Computed values

## In on Ga's site in free-standing monolayer GaS
DFT-HSE06 results
remark: such values missed their lab check
transition level above valence band (0/-1): 3.55 eV
transition level below conduction band (0/-1): -0.31 eV
transition level relative to the vacuum level (0/-1): -3.22 eV

## osmium atom replacing molybdenum in a free-standing 2H-MoSe2 monolayer
DFT-HSE06 results
remark: such values missed their lab check
transition level above valence band (+1/0): 0.80 eV
transition level below conduction band (+1/0): 1.18 eV
transition level relative to the vacuum level (+1/0): -4.93 eV
transition level above valence band (0/-1): 1.86 eV
transition level below conduction band (0/-1): 0.12 eV
transition level relative to the vacuum level (0/-1): -3.87 eV

## wurtzite GaN in P63mc, vacancy of Ga next to interstitial H, net spin 1 μB at charge +1 and 2 μB at charge 0
DFT-HSE06 results
remark: the spin is unsure; may be a broken-symmetry spin state
transition level above valence band (+1/0): 0.67 eV
transition level below conduction band (+1/0): 2.54 eV

## substitutional Si at an inner N site in a freestanding MoSi2N4 monolayer
r2SCAN+rVV10 results
remark: the same atoms are lower as another defect; such values missed their lab check
transition level above valence band (0/-1): 0.46 eV
transition level below conduction band (0/-1): 1.44 eV
transition level relative to the vacuum level (0/-1): -5.01 eV

## diamond (carbon), substitutional W dopant, most stable geometry for each charge state
DFT-HSE06 results
transition level above valence band (0/-1): 4.27 eV
pressure coefficient of the transition level's height above the valence band (0/-1): 1 meV/GPa
pressure coefficient of the transition level's depth below the conduction band (0/-1): 4 meV/GPa

## cubic dicopper oxide in Pn-3m, P-for-O substitution
r2SCAN with HSE06 band edges results
remark: spin-orbit coupling matters here, and is left out; the carriers probably lie mostly on the host's atoms; this method missed its lab check
transition level above valence band (0/-1): 1.14 eV
transition level below conduction band (0/-1): 0.90 eV

## chromium atom replacing molybdenum in a free-standing 2H-MoTe2 monolayer
r2SCAN+rVV10 results
remark: such values missed their lab check
transition level above valence band (+1/0): -0.18 eV
transition level below conduction band (+1/0): 1.36 eV
transition level relative to the vacuum level (+1/0): -5.26 eV
transition level above valence band (0/-1): 1.00 eV
transition level below conduction band (0/-1): 0.18 eV
transition level relative to the vacuum level (0/-1): -4.08 eV

## monoclinic hafnium zirconate in P2_1, C-for-Hf substitution, chemically ordered alloy
r2SCAN with HSE06 band edges results
remark: a charge may not be stable; the host's gap may be too narrow
transition level above valence band (-2/-3): 4.64 eV
transition level below conduction band (-2/-3): 1.06 eV

## (W_MoV_S) pair in suspended monolayer 2H-MoS2
dielectric-dependent range-separated hybrid r2SCAN results
remark: such values missed their lab check
transition level above valence band (0/-1): 2.09 eV
transition level below conduction band (0/-1): 0.66 eV
transition level relative to the vacuum level (0/-1): -4.57 eV

## baddeleyite (zirconium oxide), Os-for-Zr substitution, total spin moment of 1 μB in the -3 charge state and 0 μB in the -4 charge state, with a metastable structure in the -3 charge state
HISS results
remark: one charge is never the lowest (negative U); this method missed its lab check
transition level above valence band (-3/-4): 4.95 eV
transition level below conduction band (-3/-4): 1.19 eV

## o-hafnium dioxide in Pca2_1, complex formed by an Al-for-Hf substitution and a F-for-O substitution, most stable geometry for each charge state
DFT-HSE06 results
remark: its two charges lie on unlike sites or axes; not checked against measurements
transition level above valence band (0/-2): 5.58 eV
pressure coefficient of the transition level's height above the valence band (0/-2): -3 meV/GPa
pressure coefficient of the transition level's depth below the conduction band (0/-2): 12 meV/GPa

## Si2N2O in Cmc21, O on N's site next to a vacancy of N, in its lowest form at each charge
DD-r2SCAN results
remark: its two charges lie on unlike sites or axes; not checked against measurements
transition level above valence band (-1/-2): 6.72 eV
pressure coefficient of the transition level's height above the valence band (-1/-2): 22 meV/GPa
pressure coefficient of the transition level's depth below the conduction band (-1/-2): 41 meV/GPa

## an adatom of Au on free-standing monolayer GeSe (puckered)
r2SCAN+rVV10 + SOC results
remark: such values missed their lab check
transition level above valence band (+1/0): 0.45 eV
transition level below conduction band (+1/0): 1.12 eV
transition level relative to the vacuum level (+1/0): -4.52 eV
transition level above valence band (0/-1): 0.92 eV
transition level below conduction band (0/-1): 0.65 eV
transition level relative to the vacuum level (0/-1): -4.05 eV

## Hf vacancy in freestanding monolayer 1T-HfS2
rev-vdW-DF2 results
remark: the same atoms are lower as another defect; one charge is never the lowest in HSE06 (negative U); such values missed their lab check
transition level above valence band (+2/+1): -0.25 eV
transition level below conduction band (+2/+1): 1.47 eV
transition level relative to the vacuum level (+2/+1): -6.77 eV

## beta-carborundum, complex formed by an O-for-C substitution and a P-for-Si substitution, most stable geometry for each charge state
DD-r2SCAN results
remark: the pair may not be bound; not checked against measurements
transition level above valence band (+3/+2): 0.38 eV
pressure coefficient of the transition level's height above the valence band (+3/+2): 7 meV/GPa
pressure coefficient of the transition level's depth below the conduction band (+3/+2): -9 meV/GPa

## zinc-blende CdS in F-43m, Y on Cd's site
r2SCAN with HSE06 band edges + a hydrogenic model with r2SCAN's band mass results
remark: this method missed its lab check
transition level above valence band (+1/0): 2.08 eV
transition level below conduction band (+1/0): 0.03 eV

## c-elemental silicon, complex formed by a Si vacancy and a F interstitial, most stable geometry for each charge state
DD-r2SCAN results
remark: the spin is unsure
transition level above valence band (0/-1): 0.88 eV
pressure coefficient of the transition level's height above the valence band (0/-1): 21 meV/GPa
pressure coefficient of the transition level's depth below the conduction band (0/-1): -38 meV/GPa

## GeSi3 in P-4m2, P on Si's site, an ordered alloy, on the 1c site with 4 Si neighbours at a mean 2.36 Å
HSE06 + a hydrogenic model with r2SCAN's band mass results
remark: this method missed its lab check
transition level above valence band (+1/0): 0.90 eV
transition level below conduction band (+1/0): 0.03 eV

## N on Se's site in free-standing monolayer WSe2 (2H) under 2% biaxial tension
DFT-HSE06 results
remark: such values missed their lab check
transition level above valence band (+1/0): -0.06 eV
transition level below conduction band (+1/0): 1.85 eV
transition level relative to the vacuum level (+1/0): -5.62 eV
transition level above valence band (0/-1): 0.90 eV
transition level below conduction band (0/-1): 0.89 eV
transition level relative to the vacuum level (0/-1): -4.66 eV

## h-BN in P63/mmc, interstitial Si
r2SCAN+rVV10 with HSE06 band edges results
remark: a lower state may be missing; the host's gap may be too narrow
transition level above valence band (+1/0): 2.58 eV
transition level below conduction band (+1/0): 2.93 eV
transition level above valence band (0/-1): 4.00 eV
transition level below conduction band (0/-1): 1.51 eV
transition level above valence band (-1/-2): 4.86 eV
transition level below conduction band (-1/-2): 0.66 eV

## monoclinic indium gallium zinc oxide in P2/m, complex formed by a F interstitial and a H interstitial, cation-ordered structure, total magnetic moment 1 μB for q = +1 and 0 μB for q = 0
DFT-HSE06 results
remark: the same atoms are lower as another defect
transition level above valence band (+1/0): 0.58 eV
transition level below conduction band (+1/0): 2.44 eV

## monoclinic YAl3N4 in Cm, Ni-for-Y substitution, chemically ordered alloy
DFT-HSE06 results
remark: less sure for a partly filled d or f shell; a charge may not be stable; the carriers may be the host's own; the host's gap may be too narrow; this method missed its lab check
transition level above valence band (+4/+3): 0.12 eV
transition level below conduction band (+4/+3): 3.62 eV
transition level above valence band (+3/+1): 0.24 eV
transition level below conduction band (+3/+1): 3.50 eV

## in-layer Pt interstitial defect in free-standing ML 1T-PtSe2
r2SCAN+rVV10 results
remark: the same atoms are lower as another defect; such values missed their lab check
transition level above valence band (+1/0): 0.25 eV
transition level below conduction band (+1/0): 1.32 eV
transition level relative to the vacuum level (+1/0): -5.70 eV
transition level above valence band (0/-1): 1.37 eV
transition level below conduction band (0/-1): 0.20 eV
transition level relative to the vacuum level (0/-1): -4.58 eV

## GaAl7N8 in Cm, interstitial Zn, an ordered alloy
G₀W₀@r2SCAN + r2SCAN relaxation energies results
remark: a charge may not be stable; a lower state may be missing; the host's gap may be too narrow; not converged with the cell's size; not checked against measurements
transition level above valence band (0/-2): 5.48 eV

## extra Au atom on the surface of free-standing pentagonal monolayer PdSe2
rev-vdW-DF2 results
remark: such values missed their lab check
transition level above valence band (+1/0): -0.14 eV
transition level below conduction band (+1/0): 1.53 eV
transition level relative to the vacuum level (+1/0): -5.74 eV
transition level above valence band (0/-1): 0.94 eV
transition level below conduction band (0/-1): 0.45 eV
transition level relative to the vacuum level (0/-1): -4.66 eV

## O-site N dopant in amorphous InGaZnO (In/Ga/Zn = 5/1/6), at an O position whose bonds measured 1.90 and 1.93 Å to Zn and 2.09 Å to In before the defect was introduced
DFT-HSE06 results
remark: a learned potential made the glass; not checked against measurements, and a related check on crystals missed; one site in one model
transition level above valence band (+1/-1): 1.57 eV

## Sb substituting for Se in free-standing monolayer InSe
DFT-HSE06 results
remark: such values missed their lab check
transition level above valence band (0/-1): 1.06 eV
transition level below conduction band (0/-1): 1.21 eV
transition level relative to the vacuum level (0/-1): -5.38 eV

## hafnium atom replacing sulfur in a free-standing 2H-WS2 monolayer
r2SCAN+rVV10 results
remark: such values missed their lab check
transition level above valence band (+1/0): 0.18 eV
transition level below conduction band (+1/0): 1.79 eV
transition level relative to the vacuum level (+1/0): -5.77 eV
transition level above valence band (0/-1): 2.44 eV
transition level below conduction band (0/-1): -0.46 eV
transition level relative to the vacuum level (0/-1): -3.51 eV

## C-type dysprosium(III) oxide, Cu interstitial
DFT-HSE06 results
remark: a lower state may be missing; the carriers may be the host's own; less sure for a partly filled d or f shell; a charge may not be stable; the host's gap may be too narrow; this method missed its lab check
transition level above valence band (+3/+2): 0.19 eV
transition level below conduction band (+3/+2): 5.28 eV

## V_S–V_S (adjacent, opposite faces) in free-standing 1T-SnS2 monolayer
dielectric-dependent range-separated hybrid r2SCAN results
remark: such values missed their lab check
transition level above valence band (0/-1): 3.23 eV
transition level below conduction band (0/-1): 0.36 eV
transition level relative to the vacuum level (0/-1): -4.80 eV

## zinc-blende gallium(III) antimonide in F-43m, W interstitial
G₀W₀@r2SCAN + r2SCAN+rVV10 relaxation energies results
remark: an unsure finite-size correction; a lower state may be missing; spin-orbit coupling matters here, and is left out; less sure for a partly filled d or f shell; not converged with the cell's size; not checked against measurements
transition level above valence band (+1/0): 0.53 eV

## zinc-blende SiGe in F-43m, S on Si's site, an ordered alloy, in its lowest form at each charge
DFT-r2SCAN results
remark: not checked against measurements
transition level above valence band (+2/+1): 0.11 eV
pressure coefficient of the transition level's height above the valence band (+2/+1): -1 meV/GPa
pressure coefficient of the transition level's depth below the conduction band (+2/+1): -16 meV/GPa